{"compound": "BiInGa2O6", "space_group": "R3", "method": "SevenNet-l3i5 (machine-learned potential)", "ΔEf [eV atom⁻¹]": -1.54}
{"compound": "MgVPCl", "space_group": "P4/mmm", "system": "-1.5% biaxial strain parallel to (001)", "method": "SevenNet-l3i5 (machine-learned potential)", "remark": "doubtful: it relaxed to a cell whose proportions differ from the given one's by over 8%", "volume per atom [Å³ per atom]": 18.4}
{"compound": "ordered BeTe0.25Se0.75", "space_group": "P-43m", "method": "DFT (PBEsol)", "volume per atom [Å³ per atom]": 18.1}
{"compound": "ZrSnSe4", "space_group": "I-4", "method": "SevenNet-0 (machine-learned potential)", "ΔEf [eV atom⁻¹]": -0.67}
{"compound": "Mg2TiGeO6", "space_group": "R3", "method": "MACE-MPA-0+D3(BJ) (machine-learned potential)", "compression modulus [GPa]": 166}
{"compound": "TaMoN", "space_group": "R3m", "method": "DFT (PBE)", "θD from the mean sound velocity [K]": 346.4}
{"compound": "InCu2AuSn2", "space_group": "I4mm", "method": "DFT (PBE)", "average DOS within approximately ±0.2 eV of the Fermi level [states/eV per atom]": 0.425}
{"compound": "GeSi2N4", "space_group": "Pm", "system": "at p = 5 GPa", "method": "B3LYP", "theoretical minimum vertical band gap [eV]": 5.835}
{"compound": "Li2CrO2", "space_group": "P-3m1", "method": "MACE-MPA-0 (machine-learned potential)", "remark": "without LO-TO splitting", "ω_max(Γ) [cm^-1]": 570}
{"compound": "Zn2Ge3Pb3O8", "space_group": "P4mm", "method": "r2SCAN+rVV10", "remark": "doubtful: it includes the strain energy of another functional's geometry", "ΔEf [eV atom⁻¹]": -1.17}
{"compound": "AlSb", "system": "under biaxial strain of -4.5% in the (001) plane, other dimensions fixed", "measured": "unstrained AlSb (zincblende, F-43m): static permittivity = 11", "method": "DFT-LDA", "static k value": 12.2}
{"compound": "ordered Sr0.875Ca0.125TiO3", "space_group": "Pm-3m", "system": "+0.5% biaxial strain parallel to (111)", "method": "PET-OMat-S (machine-learned potential)", "E_strain [meV atom⁻¹]": 0.640, "avg. in-plane stress (+ = tension) [GPa]": 1.655}
{"compound": "CoCu", "space_group": "Pmm2", "method": "DFT (PBE)", "remark": "doubtful: it includes the strain energy of another functional's geometry", "ΔEf [eV atom⁻¹]": 0.17}
{"compound": "LuYbAl2O6", "space_group": "P-3m1", "method": "DFT (PBEsol)", "CBM effective mass [m₀]": 0.37}
{"compound": "Mn2CoNiSb2", "space_group": "R3m", "system": "at p = 6 GPa", "method": "MACE-MPA-0 (machine-learned potential)", "volume per atom [Å³ per atom]": 16.2}
{"compound": "FeCo3B4", "space_group": "Pm", "method": "DFT (PBEsol)", "net magnetic moment μ [μ_B/atom]": 0.08}
{"compound": "PbLaAlO4", "space_group": "I4mm", "method": "HSE06@PBE", "theoretical band gap Eg [eV]": 3.35}
{"compound": "AlBN2", "space_group": "P3m1", "method": "DFT (PBEsol)", "minimum optical phonon frequency ω_min at the Γ point (imaginary modes negative) [cm^-1]": 156.5}
{"compound": "ordered Hf0.25Zr0.5Ti0.25N", "space_group": "Pmm2", "method": "PET-OMat-S (machine-learned potential)", "minimum optical phonon frequency ω_min at the Γ point (imaginary modes negative) [cm^-1]": 146.0}
{"compound": "ordered Si0.5Ge0.5", "space_group": "Pmma", "measured": "Si0.5Ge0.5 (alloy, amorphous): optical gap = 1.43 eV (film, hydrogenated a-Si,Ge:H, about 50 at.% Ge, magnetron sputtered, Tauc plot)", "method": "B3PW91", "theoretical band gap Eg [eV]": 1.36}
{"compound": "alpha-Tl", "measured": "band gap = 0 eV (a metal, no gap)", "method": "SCAN", "theoretical band gap Eg [eV]": 0.00}
{"compound": "Au5CuSn6", "space_group": "P-3m1", "method": "SevenNet-0 (machine-learned potential)", "ΔEf [eV atom⁻¹]": -0.17}
{"compound": "ordered NiGe0.125Si0.875", "space_group": "Pm", "system": "under uniaxial strain of +1.5% in the [100] direction", "method": "r2SCAN meta-GGA", "average DOS within approximately ±0.4 eV of the Fermi level [states/eV per atom]": 0.264, "uniaxial stress (tension positive) [GPa]": 2.722}
{"compound": "Na6S5O", "space_group": "P31m", "system": "-1.5% biaxial strain parallel to (0001)", "method": "DFT (PBEsol)", "volume per atom [Å³ per atom]": 20.2}